At the hybrid DFT (HSE06) level, MoPd [R-3m] (remark: doubtful: it includes the strain energy of another functional's geometry) shows an energy difference ΔE with respect to the Pmma phase of 156.3 meV atom⁻¹.